Simulation summary

Crystal	Symmetry	Case	Theory	Remark	Result
oxygen vacancy (V_O) close to the interface between amorphous Hf0.5Zr0.5O2 and amorphous SiO2	-	2.7 Å into the amorphous Hf0.5Zr0.5O2 from interface 1, total charge +1, reaction: H in the O vacancy → the vacancy + H on a nearby anion	HISS + transition-state theory with a kT/h prefactor	one path at one site in one model; not checked against measurements	log10 of the zero-point-corrected forward rate per second (at 125 °C) -28.8; log10 of the zero-point-corrected forward rate per second (at 400 °C) -11.5; log10 of the zero-point-corrected reverse rate per second (at 125 °C) 9.7; log10 of the zero-point-corrected reverse rate per second (at 400 °C) 11.2
SiO2 on the polar faces of 4H-SiC	-	Si atom (bonded to 3 O at 1.64 to 1.67 Å and 1 Si at 2.63 Å; 1.3 Å from the defect's centre; 3.6 Å into the amorphous SiO2 from the interface at the C face (000-1) of 4H-SiC) at an O vacancy (charge 0; 2.5 Å into the amorphous SiO2 from the interface at the C face (000-1) of 4H-SiC) in a stack	PBEsol ΔSCF on HSE06 geometries	atoms' shifts narrowly missed their lab check; one small model of the interface; the frozen core made Si's shifts 12% too large in test molecules; includes this model's interface dipole	core-level Si 2p binding-energy shift (relative to the mean line inside the 4H-SiC without the defect) 1.60 eV; initial-state part of the Si 2p shift (relative to the mean line inside the 4H-SiC without the defect) 0.98 eV; final-state (screening) part of the Si 2p shift (relative to the mean line inside the 4H-SiC without the defect) 0.62 eV
monoclinic HfO2	P21/c, #14	Ba(Hf)–Sn(Hf) pair, charge -1, spin 1/2, about C1 symmetry, nucleus: O with 1 Sn at 1.99 Å, 1 O at 2.04 Å, 2 Hf at 2.08 to 2.85 Å and 1 Ba at 2.48 Å, 2.04 Å from the atom with the most spin	r2SCAN on HSE06 geometries	-	quadrupole coupling eQVzz/h of ¹⁷O 5.59 MHz; net spin on the atom (in its Voronoi cell) 0.417 electrons
aqueous etch step in which H2O cleaves the Ge-Ge bond of GeH(GeH3)(OH)-GeH3 (cluster model of Ge) with assistance from NH3	-	associative pathway, 3 additional explicit waters, etchant concentration 1 mol/L	ωB97M-V/C-PCM//B3LYP-D4	this method missed its lab check; the change with temperature is unreliable; ωB97M-V's barriers for Ge and SiGe are far above those from measured etch rates	log10 of the Eyring rate per bond in s⁻¹ (80 °C, 1 mol/L of etchant) -5.9
the reaction (CH3)3CNH2* + O* → CH3C(CH2)(CH3)NH2* + OH* on Mo(110) precovered with 10.7 O per nm²	-	1.12 nm² cell	r2SCAN+rVV10//rev-vdW-DF2	the same calculation in rev-vdW-DF2 missed its lab check on clean surfaces' barriers; the layer has a lower arrangement that the search missed; the layer rearranges into a higher form than its reference, and a lower one may exist	activation barrier from the separately adsorbed reactants 1.52 eV; energy of the transition state less that on the clean surface, both relative to the gas 0.49 eV
clean TiN(100) surface after addition of 1.4 F/nm²	-	recoil ejection of TiF from the surface, single 8.762 eV recoil event, entire TiF fragment knocked perpendicularly away from the surface, initially held by 5 Ti–N bonds with its Ti atom 1.83 Å lower than the highest atom, lateral cell area 0.71 nm², 0 K	r2SCAN molecular dynamics	-	rise of the TiF (at 149.82 fs) 3.52 Å
oxygen vacancy near the GeO2/Ge(111) interface	-	interface 1, depth 0.6 Å into a-GeO2, 2 germanium neighbors	DFT-r2SCAN	one site in one model; the same calculation in HSE06 missed its lab check	effective correlation energy U (charge 0) 2.23 eV; effective correlation energy U (charge -1) 0.07 eV
OH-terminated α-cristobalite SiO2(101) with 4.9 single Si-OH groups per nm²	-	band of the torsion of OH bonded to Si (mixed with the bend of OH bonded to Hf; the lower in wavenumber of 2 such; one mode per cell) at the reacting site after the step Hf-O-H* + InMe3 → Hf-O-InMe2* + CH4 (earlier: HfCl4 binds at O-H and loses Cl as HCl, then H2O replaces the grafted group's Cl with OH, releasing HCl (three times)), computational cell 1.6 nm² in area	DFT-PBEsol	not checked against measurements; noisy force constants; the product may have lower forms	infrared intensity (per cell, field normal to the surface) 13 km/mol
an adlayer of OH on Al-terminated NiAl(100)	-	1.0 nm² cell	rev-vdW-DF2	-	work function (14.1 per nm²) 3.68 eV; mean Bader charge per adsorbate (14.1 per nm²) -0.87 e
bare Co(0001)	-	ordered monolayer of the sulfonic acid C6H6O3S (R-SO3H → RSO3* + ½ H2, R = phenyl), 3.81 molecules per nm², 2 per cell	rev-vdW-DF2	this kind of calculation missed its lab check; such tilts were far too large	mean tilt of the tails from the surface normal 3 degrees
rutile GeO2	P42/mnm, #136	Ga(Ge)–Ga(Ge) pair, charge 0, spin 1, about Cs symmetry, nucleus: O with 2 Ge at 1.86 to 1.87 Å and 1 Ga at 1.94 Å, 2.71 Å from the atom with the most spin, mean of 2 alike	PBEsol on HSE06 geometries	not a gapped ground state in this method	isotropic ¹⁷O hyperfine coupling a -0.60 MHz; axial ¹⁷O hyperfine coupling b (A∥ = a + 2b) -2.81 MHz; quadrupole coupling eQVzz/h of ¹⁷O 6.73 MHz; net spin on the atom (in its Voronoi cell) 0.042 electrons
reaction 2 Cu(hfac)(vtms)(g) → Cu(s) + Cu(hfac)2(g) + 2 vtms(g)	-	hfac: hexafluoroacetylacetonate, vtms: vinyltrimethylsilane, SiC5H12	rev-vdW-DF2	this method missed its lab check, putting depositions too far uphill	electronic reaction energy 0.99 eV; reaction free energy with each gas at 1 bar (200 °C) 0.09 eV; reaction free energy with each gas at 1 bar (300 °C) -0.08 eV; reaction free energy with each gas at 1 bar (400 °C) -0.25 eV
a-In–Ga–Zn–O with cation ratio In:Ga:Zn = 1:2:1	-	Ga atom (bonded to 5 O; 2.60 Å from the defect) at an O vacancy (charge +2; the missing O was bonded to 1 In and 3 Ga; nearest metals In at 2.0 Å, Ga at 2.3 Å, Ga at 2.3 Å, Ga at 2.6 Å and Ga at 3.4 Å)	DFT-r2SCAN	not checked against measurements; a learned potential made the glass; includes a lasting rearrangement of the glass; without the cell's charged background, about 0.2 eV higher per unit of positive charge; with the core hole its sign may differ	initial-state Ga 1s binding-energy shift (relative to its element's mean in the defect-free film) 0.39 eV; initial-state Ga 1s binding-energy shift (relative to the same atom without the defect) 0.12 eV
F⁻ attack on a Si(OSiH3)F2-OSiH3 cluster representing SiO2 with Si–O bond rupture in aqueous medium	-	no extra explicit H2O, [etchant] = 1 M, associative mechanism	ωB97M-V/C-PCM//B3LYP-D4	this method missed its lab check; no saddle was found, so a constrained structure stands in for it; in ωB97M-V/SMD it lies below a neighboring minimum, so is no barrier from that side; with so few waters the separated reactants lie too high, so the etchant seems too reactive	Gibbs energy of the second transition state relative to the separated reactants (Si-O breaks, 25 °C) 46.2 kJ/mol
a-InGaZnO4 slab with a surface OH concentration of 6.9 per nm²	-	reaction OH* + EtOH → OEt* + H2O (surface group's replacement), simulation box cross-sectional area: 1.16 nm2	transition-state theory on rev-vdW-DF2//r2SCAN+rVV10	not checked against measurements; one patch of a glass that a learned potential made; the barrier may be largely the molecule's release from another site; the products lie above the transition state	log10 of the rate of crossing the barrier in s⁻¹ (from the gas at 1 Torr, per free site, 100 °C) 4.3; log10 of the rate of crossing the barrier in s⁻¹ (from the gas at 1 Torr, per free site, 200 °C) 3.4; log10 of the rate of crossing the barrier in s⁻¹ (from the gas at 1 Torr, per free site, 300 °C) 2.8; log10 of the rate of crossing the barrier in s⁻¹ (from the gas at 1 Torr, per free site, 400 °C) 2.4; log10 of the rate constant of crossing the barrier in s⁻¹ (from the adsorbed state, 100 °C) 5.8; log10 of the rate constant of crossing the barrier in s⁻¹ (from the adsorbed state, 200 °C) 7.3
A-type La2O3	-	Ti(La) defect, charge 0, spin 1/2, about Cs symmetry, nucleus: La with 7 O at 2.34 to 2.77 Å, 3.44 Å from the atom with the most spin	r2SCAN on HSE06 geometries	hardly checked against measurements for such a metal; the isotropic part lacks core polarization	isotropic ¹³⁹La hyperfine coupling a 30.6 MHz; axial ¹³⁹La hyperfine coupling b (A∥ = a + 2b) -0.59 MHz
Si-N bond breaking by H2O (aqueous, Si3N4 cluster model Si(OH)3-NHSiH3)	-	1 additional explicit water molecule(s), neat water, associative pathway	DLPNO-CCSD(T)/CBS//B3LYP-D4 plus ωB97M-V/SMD solvation	this method missed its lab check	Gibbs energy of the reactant complex relative to the separated reactants (25 °C) 15.2 kJ/mol; Gibbs energy of the first transition state relative to the separated reactants (Si-O forms and 2 H transfers, 25 °C) 109.0 kJ/mol; Gibbs energy of the intermediate relative to the separated reactants (adduct, 25 °C) 29.3 kJ/mol; Gibbs energy of the product complex relative to the separated reactants (25 °C) -12.5 kJ/mol
interstitial H in amorphous In-Ga-Sn-Zn oxide (In:Ga:Sn:Zn = 2:1:1:2)	-	145-atom sample no. 4	DD-PBE0 + transition-state theory with r2SCAN prefactors	a learned potential made the glass; the activation energy is too high, to judge by measurements on In-Ga-Zn oxides	log10 of the defect's diffusivity in cm²/s (charge +1, at 100 °C) -18.5; log10 of the defect's diffusivity in cm²/s (charge +1, at 200 °C) -14.9; log10 of the defect's diffusivity in cm²/s (charge +1, at 300 °C) -12.6; log10 of the defect's diffusivity in cm²/s (charge +1, at 400 °C) -10.9
YAl3N4	Cm	Ba on Y's site, an ordered alloy	DFT-HSE06	not checked against measurements	highest stable charge 1 e; lowest stable charge -1 e
hexagonal ZnO	P63mc, #186	B4 structure, compression ∥ [10-10], uniaxial stress state	HSE06 on r2SCAN geometries	not checked against measurements	ideal compressive strength (estimated at r2SCAN's peak strain) 12.7 GPa
bixbyite Y2O3	-	Ge(Y)–O(i) pair, charge +2, spin 1/2, on the Y site with 6 O at a mean 2.28 Å, about C1 symmetry, nucleus: O with 1 O at 1.44 Å, 1 Ge at 1.92 Å and 2 Y at 2.54 to 2.68 Å, part of the defect, 2.58 Å from the atom with the most spin	DD-PBE0 on HSE06 geometries	-	isotropic ¹⁷O hyperfine coupling a -16.0 MHz; axial ¹⁷O hyperfine coupling b (A∥ = a + 2b) -12.0 MHz; quadrupole coupling eQVzz/h of ¹⁷O -16.8 MHz; net spin on the atom (in its Voronoi cell) 0.061 electrons
Mo incorporated at one Si lattice site in the surface plane of NiSi(010) with mixed Ni–Si termination	-	lattice constants ordered b < a < c	RPBE on rescaled rev-vdW-DF2 geometries	the same calculation in rev-vdW-DF2 missed its lab check on pure metals	substitution energy (Mo taken from solid Mo, Si returned to solid Si) 2.21 eV; segregation energy (from the like site 5.0 Å deep, negative if this site is favored) -0.59 eV
amorphous TaB2 with one Ta atom replaced by P	-	site-averaged	RPBE on r2SCAN geometries	not checked against measurements; a learned potential made the glass	substitution energy (against bulk P and bulk Ta) 3.12 eV
polar Pca2₁ ZrO2 containing Be on 3.12% of cation sites together with compensating O-site vacancies on 1.56% of O sites	-	in-plane lattice fixed to the polar phase's (111) plane at 0% biaxial strain, most stable orientation of this phase, one Zr31BeO63 special quasirandom structure	DFT (LDA)	not checked against measurements	shortest edge of the pseudocubic cell 5.016 Å; middle edge of the pseudocubic cell 5.030 Å; longest edge of the pseudocubic cell 5.213 Å